Simulation summary

Compound, Symmetry, Case, Method, Remark, Result
monoclinic MgCd2SeSTe, "Cm, monoclinic", (001) in-plane biaxial strain of +1%, vdW-DF2, -, E_strain 0.852 meV/atom; mean in-plane stress (negative in compression) 0.489 GPa
rhombohedral KYS2, "R-3m, rhombohedral", -, PBEsol, -, largest normal-mode wavenumber at the simulation cell's Brillouin-zone center 269.4 cm-1
CdHg2ZnTeS3, Amm2, +4.5% shear strain between [010] and [001], Stillinger-Weber (force field), -, E_strain 5.343 meV/atom; shear stress component 1.483 GPa
orthorhombic Sc2HfO, "Cmmm, orthorhombic", -, SevenNet-0 (machine-learned potential), -, minimum optical phonon frequency ω_min at the Γ point (imaginary modes negative) 122.0 cm-1
tetragonal MgZn3Zr4Rh4, "I4mm, tetragonal", -, PBEsol, -, average DOS within approximately ±0.4 eV of the Fermi level 0.609 states/eV per atom
monoclinic Ta2CrTiMn2, "C2/m, monoclinic", -, PBEsol, -, computed band-gap energy 0.00 eV
orthorhombic Na3PS4, "Pmn21, orthorhombic", lattice parameters set to Ag3PS4 values, r2SCAN, -, minimum optical phonon frequency ω_min at the Γ point (imaginary modes negative) 51.16 cm-1
rhombohedral ReB2, "R-3m, rhombohedral", -, HSE06, -, minimum optical phonon frequency ω_min at the Γ point (imaginary modes negative) 93.65 cm-1
YNbO4, I41/amd, on the lattice of YVO4, PBEsol, -, "minimum optical phonon frequency ω_min at the Γ point (imaginary modes negative) -92.54 cm-1; mean clamped-ion dielectric constant 4.215; n_avg (long-wavelength limit, mean over directions) 2.053; refractive index difference ne − no 0.149"
cubic Mg3SnO, "Pm-3m, cubic", -, vdW-DF2, -, volume 17.4 Å³/atom
orthorhombic ScAlTa2O8, "Cmmm, orthorhombic", -, r2SCAN+rVV10, -, ΔEf -3.34 eV atom⁻¹
tetragonal ZnLaSn, "I4/mmm, tetragonal", lattice parameters set to MgLaSn values, MS-PBEl, "doubtful: the average over energy may be far from the value at the Fermi level itself, and can even change the other way", average DOS within approximately ±0.2 eV of the Fermi level 0.409 states/eV per atom
SnY3C, Pm-3m, -, HSE06, -, computed band-gap energy 0.00 eV
hexagonal Ca3SeC3, "P-6m2, hexagonal", -, B3LYP, -, bulk modulus 59 GPa
VCoSi, F-43m, +2.4% biaxial strain in the (001) plane, LDA, -, E_strain 17.07 meV/atom; mean in-plane stress (negative in compression) 8.893 GPa
beta-TeO3, -, "uniaxial [0001] strain of +3%, laterally clamped", HSE06, -, computed minimum direct energy gap 2.534 eV